When the Li–Sn complex (Li_i–Sn_Ge) in Ge (C2v center of charge +1, computed at the host's experimental unit-cell dimensions) is calculated with RPBE, the mean distance from Li to 4 Ge neighbours (for the defect's Li, 64-site cell, one k-point) is 2.553 Å.